{"formula": "interstitial N in the subsurface of Al-terminated NiAl(100)", "case": "1.5 N atoms/nm², most stable site 2.15 to 4.3 Å deep", "xc": "RPBE on rescaled rev-vdW-DF2 geometries", "remark": "the same calculation in rev-vdW-DF2 missed its lab check on pure metals", "energy relative to N on the surface [eV]": 2.71}